First-principles data

compound	symmetry	system	theory	remark	result
(10-10)-oriented Mg2Ga surface	P-62m	t_film = 13.4 Å	GGA-PBEsol	-	surface formation energy 0.83 J/m^2
(11-20)-oriented Mg2Zn3SSe4 surface	R3m	t_film = 8.0 Å	HISS	-	calculated min. direct gap 3.730 eV
(11-20)-oriented MoAlN2 surface	P3m1	t_film = 6.0 Å	r2SCAN+SOC	-	VBM depth below vacuum 3.82 eV
Ag2GeS2Te	Imm2	Cd substituting for Ag, 10% Cd	GAM	-	calculated widest gap in the density of states around E_F 0.381 eV; calculated energy gap between occupied and unoccupied states 0.000 eV
(110)-oriented Heusler ZrCu2In surface	-	t_film = 9.0 Å	r2SCAN+SOC	-	electronic DOS in a window of about ±0.2 eV centered on the Fermi energy 0.470 states/eV per atom
Sr2Cu4GeP3	P-4m2	neutral Ge interstitial, 40 atoms per supercell, pure elements as reference	r2SCAN+SOC	doubtful: it includes the strain energy of another functional's geometry	formation energy 3.47 eV
ScAuGa	P31m	Li substitutional on Au (next to 6 Ga and 3 Sc), site fraction 1/9	PET-OMat-S (machine-learned potential)	-	substitutional energy 0.75 eV
(110)-oriented Pb6S5Te surface	P2/m	t_film = 11.0 Å	GGA-PBEsol	-	surface formation energy 0.42 J/m^2
InGa3TeS3	P3m1	-	B3PW91	-	calculated widest gap in the density of states around E_F 1.515 eV; calculated energy gap between occupied and unoccupied states 1.515 eV
CdHgSTe	Cm	Ga substituting for Cd, under +1.5% of biaxial strain in the (11-20) plane (on the ordered crystal's own axes), 25% Ga	GGA-PBEsol	-	cell length a 7.673 angstrom; lattice constant b 4.283 angstrom; c-axis lattice parameter 7.280 angstrom; mean dopant–neighbour distance over the 4 closest atoms 2.583 angstrom; relative variation of the volume per atom -0.281 %
BaHSI	P63mc	Ca substitutional on Ba, site fraction 1/8	GGA-PBEsol	-	cell length a 5.114 angstrom; c-axis lattice parameter 11.11 angstrom; mean dopant–neighbour distance over the 3 closest atoms 2.811 angstrom; relative variation of the volume per atom -2.702 %
TiW8	I4/mmm	-	PET-OMAD-S (machine-learned potential)	-	second-order elastic constant C44 111.4 GPa; isotropic Poisson ratio (VRH) 0.323; polycrystalline longitudinal sound velocity 4.789 km s⁻¹; transverse acoustic velocity v_T in polycrystalline form 2.449 km s⁻¹; θ_D from the mean sound velocity 326.4 K
Fe5PtPd3Ni	P4mm	(110) surface, 5.6 Å film	GGA-PBEsol	-	electronic DOS in a window of about ±0.2 eV centered on the Fermi energy 0.887 states/eV per atom; spin polarization ratio near the Fermi energy -65.62 %; maximum local spin moment 3.180 μ_B
Yb2MnSe4	I41/amd	Cr substitutional on Mn, site fraction 1/4	r²SCAN	4f moments left out	electronic DOS in a window of about ±0.4 eV centered on the Fermi energy 0.092 states/eV per atom; spin polarization ratio near the Fermi energy 99.99 %; total spin moment per cell 19 μ_B; maximum local spin moment 4.429 μ_B
Zr6SnBi2	P-62m	-	GGA-PBEsol	-	atomic volume 23.0 Å³ per atom
BaSbAs	P3m1	-	PET-OMAD-S (machine-learned potential)	doubtful; without LO-TO splitting	highest Γ-point phonon frequency 108 cm⁻¹
Pd2Au6Al	C2/m	(100) surface, 21.1 Å film	GGA-PBEsol	-	electronic DOS in a window of about ±0.2 eV centered on the Fermi energy 0.316 states/eV per atom
Ti4InBiN2	P-6m2	neutral N vacancy, calculated in a cell of 32 atoms	HSE	-	electronic DOS in a window of about ±0.4 eV centered on the Fermi energy 0.522 states/eV per atom
infinite-layer LaNiO2	-	Ce substitutional on La, site fraction 1/8	GGA-PBEsol	-	cell length a 3.879 angstrom; c-axis lattice parameter 3.336 angstrom; mean dopant–neighbour distance over the 8 closest atoms 2.505 angstrom; relative variation of the volume per atom -0.762 %
Mg5Hf3	P4/mmm	-	GGA-PBEsol	-	compression modulus 55 GPa
MgNi4As2	P42/mnm	neutral Ni-on-Mg antisite, 28-atom cell, from the pure elements	GGA-PBEsol	-	formation energy 0.90 eV
CaRhP	P213	C substitutional on P, site fraction 1/8	r²SCAN	-	cell length a 6.094 angstrom; mean dopant–neighbour distance over the 3 closest atoms 1.944 angstrom; relative variation of the volume per atom -3.534 %
(10-10)-oriented Ca3STe2 surface	P63/mmc	t_film = 3.7 Å	optPBE-vdW	-	calculated min. direct gap 0.557 eV
Y2RuNi	P4/mmm	-	r2SCAN+rVV10+SOC	-	electronic DOS in a window of about ±0.4 eV centered on the Fermi energy 0.439 states/eV per atom